SrTa4O11 (strontium tantalum oxide) in P6322, Ag incorporated on the Ta sublattice (Ag(Ta)) (site 1 of 2), 1 in 8 / LDA / computed maximum bandgap in the neighbourhood of the Fermi energy 2.500 eV / computed E_LUMO − E_HOMO 0.760 eV
ScCo4Zn intermetallic in F-43m, neutral Co-on-Zn antisite (Co(Zn)), 24-atom cell / PBEsol+DMFT / largest persistent d-electron local moment in the paramagnet 1.594 μ_B / largest equal-time local magnetic moment of any d shell 1.850 μ_B
Hf2ZrIn3, (010) film, about 13 Å thick ({110} on the underlying tetragonal axes), with Cd for the outermost In / r2SCAN / work function Φ 3.98 eV
trigonal GST-147, Ta incorporated on the Sb sublattice (Ta(Sb)) (site 2 of 2), 1 in 12 / r2SCAN+rVV10 / lattice parameter along the a axis 4.269 Å / c-axis lattice parameter 23.77 Å / ⟨d_NN⟩ (dopant site, 6-fold coordination) 2.838 Å / change in cell volume per atom -0.559 %